Simulation summary

When the reaction Ir(acac)3* → Ir(CH3C(O)CC(CH3)O)(acac)2* + H* on Ir(211) precovered with 5.5 CO per nm² (1.82 nm² cell, acac: acetylacetonate) is calculated with harmonic transition-state theory on RPBE//rev-vdW-DF2 (remark: may be too fast, as any rise to the separated fragments isn't counted; the reactant is unbound in this method, so this means little), the log10 of the forward rate constant in s⁻¹ at 200 °C is 3.2, the log10 of the forward rate constant in s⁻¹ at 300 °C is 4.9 and the log10 of the forward rate constant in s⁻¹ at 400 °C is 6.2. When an O atom (bonded to 3 In and 1 Ga; to 2 In and 1 Ga without the defect; 3.69 Å from the defect) at interstitial H (charge +1; as a hydroxyl; nearest metals In at 2.3 Å, Ga at 2.4 Å, Ga at 2.7 Å, In at 3.0 Å and In at 3.2 Å) in a-In-Ga-O (cation ratio In:Ga = 2:1) is calculated with HSE06 on r²SCAN geometries (remark: such values missed their lab check; a learned potential made the glass), the ¹⁷O NMR quadrupolar coupling parameter C_Q is 4.50 MHz. When Sn substituting for Ir at the Σ3 (111)[1-10] symmetric tilt grain boundary in CsCl-type IrAl (substituting on the most open Ir site, one solute atom per 0.62 nm²) is calculated with r2SCAN (remark: not checked against measurements), the segregation energy E_seg (zero: solute substituting in bulk IrAl, negative: bound) is -3.19 eV. When N_O–Hᵢ in hexagonal La₂O₃ (charge +1, spin 1/2, on the O site with 6 La at a mean 2.73 Å, about C1 symmetry, nucleus: La with 6 O at 2.28 to 2.69 Å, 1 H at 2.52 Å and 1 N at 2.91 Å, 2.91 Å from the atom with the most spin) is calculated with HSE06 (remark: this charge is never the stable one), the Voronoi atomic spin population ρ is 0.005 electrons, the site-projected net spin of p character (PAW sphere) is 0.004 electrons, the d contribution to the site's PAW-sphere spin magnetisation is -0.001 electrons and the f component of the site's PAW-sphere spin magnetisation is 0.001 electrons. When interstitial O near the interface in model 2 of a-SiO₂ on a-InGaZnO₄ (within amorphous InGaZnO₄, 5.2 Å off interface 2, attached to 1 O in charge state q = +2, to 1 Si and 2 Zn in charge state q = -2) is calculated with TASK (remark: one site in one model; the defect moves or rebonds away from this site; its depth differs with its charge; the same calculation in HSE06 missed its lab check), the effective correlation energy U for defect charge q = +1 is 0.24 eV, the effective correlation energy U for defect charge q = 0 is 0.07 eV and the effective correlation energy U for defect charge q = -1 is 0.06 eV. When O vacancy with added F near the amorphous La₂O₃/amorphous SiO₂ interface (in the amorphous La₂O₃, 0.5 Å away from interface 1) is calculated with HSE06 (remark: one site in one model; not checked against measurements), the binding energy versus interstitial F 4.8 Å into amorphous SiO₂, positive if bound, EF at the center of the a-La₂O₃ band gap is 3.33 eV. We ran HSE06 on Si on Ga's site next to Si on Ga's site in zinc-blende GaP (space group F-43m) (charge +1, spin 1/2, about C2v symmetry, nucleus: P with 2 Si at 2.30 to 2.31 Å and 2 Ga at 2.42 Å, 2.3 Å from the atom with the most spin) (remark: the isotropic part lacks core polarization) and found that its ³¹P principal hyperfine coupling constant (smallest in magnitude) is 705 MHz, its middle principal phosphorus-31 HFC value by magnitude is 749 MHz and its ³¹P HFC Azz (principal value of largest magnitude) is 792 MHz. We ran LAK on r²SCAN geometries on a Zn atom (bonded to 4 O; 3.56 Å from the defect) at an O vacancy with one H 2.9 Å away (charge -1; as H on metal; the missing O was bonded to 4 Zn; the metals nearest to the vacant site are Zn at 1.1 Å, Zn at 1.6 Å, Zn at 2.2 Å, Zn at 3.2 Å and Zn at 3.3 Å) in a-In–Ga–Zn–O with cation ratio In:Ga:Zn = 1:1:4 (remark: such values missed their lab check; a learned potential made the glass; metals trap two of the electrons, and in HSE06 such forms are almost never as stable as charge +1; includes a lasting rearrangement of the glass; the sign means little, as η is near 1) and found that its ⁶⁷Zn quadrupole coupling C_Q (eQV_zz/h) is -13.4 MHz. We ran r²SCAN-D4/SMD//B3LYP-D4 with no outer waters on the aqueous conversion of [Co(C7H3NO4)(H2O)3] (distorted octahedral, quartet, ligand bound by 2 carboxyl O and 1 ring N) to [Co(C7H3NO4)(H2O)4] (octahedral, quartet, ligand bound by 1 carboxyl O and 1 ring N) (balanced by liquid water; ligand, in any protonation state: dipicolinate) (remark: not checked against measurements) and found that its ΔG° at 25 °C is 17.9 kJ mol⁻¹. We ran LAK on r²SCAN geometries on an O atom (bonded to 4 Ga; 3.33 Å from the defect) at interstitial H (charge -1; as H on metal; nearest metals Ga at 1.6 Å, Ga at 2.8 Å, Ga at 2.9 Å, Ga at 3.0 Å and Ga at 3.2 Å) in amorphous Ga2O3 (remark: such values missed their lab check; a learned potential made the glass; usually not the lowest form at this charge) and found that its ¹⁷O NMR quadrupolar coupling parameter C_Q is 2.59 MHz. When the reaction Ru(acac)2(CO)2* → Ru(CH3C(O)CHC(CH2)O)(acac)(CO)2* + H* on Ru(10-11) (acac: acetylacetonate) is calculated with rev-vdW-DF2 (remark: this method missed its lab check; close to its periodic image, so may depend on the cell's size), the forward barrier Ea,fwd, referenced to the adsorbed reactant is 0.10 eV and the transition-state level on the energy profile, with the gas-phase reactant as zero is -4.47 eV. When a single Mn adatom on the Zn(0001) surface is calculated with RPBE (remark: the same calculation in r2SCAN+rVV10 missed its lab check on metal adatoms; functionals disagree on its spin), the Eb of the adatom relative to the free atom (negative = bound) is -1.141 eV. When a free-standing (011) film of 8 cation layers cut from polar orthorhombic (Pca21) ZrO2 (polar axis c, bare) is calculated with r²SCAN+rVV10 (remark: not checked against measurements; it may have no barrier to the lower form; only metastable; the k-mesh can miss a band edge), the ionization potential (IP) on the positive-polarization side is 4.74 eV, the ionization potential of the negatively polarized surface is 6.45 eV, the E_vac − E_CBM at the positive polar face is 1.87 eV, the depth of the conduction band minimum below the vacuum level of the negative polar face is 3.58 eV and the calculated E_gap (counting any surface states) is 2.9 eV. When Cr_W point defect in suspended monolayer 2H-WTe₂ is calculated with HSE06 (remark: such sites, shapes and spins missed their lab check), the dNN(Cr–Te), q = +1 is 2.68 angstrom, the Bader partial charge on the Cr atom, cell charge +1 is 0.84 e, the dNN(Cr–Te), q = 0 is 2.69 angstrom, the Bader partial charge on the Cr atom, cell charge 0 is 0.85 e, the dNN(Cr–Te), q = -1 is 2.64 angstrom and the Bader partial charge on the Cr atom, cell charge -1 is 0.87 e. We ran G0W0@ωB97X-D3(BJ)//ωB97X-D3(BJ) on gaseous Hf(SiH3)(OMe)3 (name: trimethoxo(silyl)hafnium) (remark: not checked against measurements) and found that its BE of occupied level 7 (levels counted from the highest, degeneracies grouped) is 15.8 eV, its BE of occupied level 8 (levels counted from the highest, degeneracies grouped) is 16.7 eV, its BE of occupied level 9 (levels counted from the highest, degeneracies grouped) is 22.1 eV and its BE of occupied level 10 (levels counted from the highest, degeneracies grouped) is 30.3 eV. We ran DD-PBE0 on H_i in a-In-Ga-Mg-O (In:Ga:Mg = 1:1:1) (154-atom cell, configuration 2) (remark: a learned potential made the glass; not checked against measurements) and found that its thermodynamic transition level (+1/-1) below EC (most favorable site per charge state, only hydride configurations at q = -1) is -0.01 eV and its thermodynamic (+1/-1) level measured downwards from the conduction band minimum, with the site optimized separately for each charge state is 0.30 eV. When the polar Pca2₁ phase of HfO₂ with 3.12 cat.% Be and compensating vacancies on 1.56% of O sites (in-plane lattice fixed to the polar phase's (001) plane at -2% biaxial strain, most stable orientation of this phase, one Hf₃₁BeO₆₃ special quasirandom structure) is calculated with r²SCAN+rVV10 (remark: not checked against measurements), the energy difference from the polar Pca2_1 film, E − E_film(Pca2_1) is -19.7 meV per formula unit. We ran r²SCAN on HSE06 geometries on Ca_Hf–N_O in monoclinic HfO₂ (charge -2, spin 1/2, on the O site with 4 Hf at a mean 2.20 Å, about C1 symmetry, nucleus: O with 2 Hf at 1.96 to 2.04 Å and 1 Ca at 2.21 Å, 2.69 Å from the atom with the most spin) (remark: in a test radical the isotropic part was over 25% off the all-electron value) and found that its isotropic hyperfine interaction with the oxygen-17 nucleus is -11.5 MHz and its ¹⁷O anisotropic hfi parameter (A∥ − a)/2 is -5.07 MHz. We ran r2SCAN on an O atom (bonded to 2 In and 1 Ga; to 2 In and 2 Ga without the defect; 3.37 Å from the defect) at interstitial H (charge -1; as a hydroxyl; nearest metals Ga at 2.4 Å, In at 2.8 Å, In at 3.0 Å, In at 3.2 Å and Ga at 3.2 Å) in a-In–Ga–Zn–O with cation ratio In:Ga:Zn = 3:2:1 (remark: such values missed their lab check; a learned potential made the glass; it may ionize in a larger cell; metals trap two of the electrons, and in HSE06 such forms are almost never as stable as charge +1; includes a lasting rearrangement of the glass) and found that its ¹⁷O NMR quadrupolar coupling parameter C_Q is -4.92 MHz and its electric field gradient asymmetry parameter is 0.73. When the transition state of the gas-phase protolysis Pt(acac)2 + CH3CH(CH3)OH → Pt(CH3CH(CH3)O)(acac) + Hacac (singlet path; Hacac: acetylacetone (enol), acac: acetylacetonate) is calculated with ωB97X-D3(BJ), the imaginary frequency magnitude is 739 1/cm and the net charge of the first reactant fragment from Hirshfeld population analysis is 0.08 e. When N_C–Va_C in 4H-SiC (h and k C sites, moment 0 μB for q = +3 and 1 μB for q = +2, metastable structure for q = +2) is calculated with DD-r²SCAN (remark: the pair isn't bound at some charges; such values missed their lab check), the Franck–Condon shift dFC in charge state +3, from the geometry of charge state +2 is 0.62 eV, the SHR in charge state +3, from the geometry of charge state +2 is 14, the effective phonon frequency ħΩ for charge state +3 in the +3/+2 configuration coordinate diagram is 40 meV, the Franck–Condon shift dFC in charge state +2, from the geometry of charge state +3 is 0.57 eV, the SHR in charge state +2, from the geometry of charge state +3 is 13 and the effective phonon frequency ħΩ for charge state +2 in the +3/+2 configuration coordinate diagram is 40 meV. We ran r2SCAN on an extra Sn atom in PSG with P:Si = 1:8 (in the 0 charge state, mean over the most stable site of each cell) (remark: this method missed its lab check; the glass is a bond-switching model) and found that its shortest Sn–X distance (X = any atom) is 2.03 angstrom. When an O atom (neighbours Zn at 1.99 Å (which has 4 O), Zn at 2.05 Å (4 O), Zn at 2.06 Å (4 O), In at 2.26 Å (5 O)) in a-In-Zn-O (cation ratio In:Zn = 1:1) (defect-free, melt-quenched sample 6, broadened by 1 eV, energy scale aligned to the experimental peak of ZnO) is calculated with LAK with a full core hole on r²SCAN geometries (remark: such values missed their lab check; a learned potential made the glass), the O K-edge onset energy (σ = 0.25 Mb) is 531.37 eV, the spectral centroid Ec of the oxygen K-edge absorption in the range 528 to 548 eV is 538.26 eV, the oxygen K-edge absorption peak energy (1st of 3 peaks) is 533.6 eV, the energy of the 2nd of 3 peaks in the O K-edge XANES is 535.4 eV and the hν at O K-edge XAS peak 3 of 3 is 539.9 eV. We ran binary-encounter-Bethe (BEB) theory on G0W0 levels//ωB97X-D3(BJ) on gaseous GeF(OH) (name: fluoro(hydroxo)germanium) (remark: not checked against measurements) and found that its total electron-impact ionization cross section Q_ion(100 eV) is 6.22 Å², its total electron-impact ionization cross section Q_ion(200 eV) is 5.25 Å², its total electron-impact ionization cross section Q_ion(500 eV) is 3.25 Å² and its total electron-impact ionization cross section Q_ion(1000 eV) is 2.01 Å².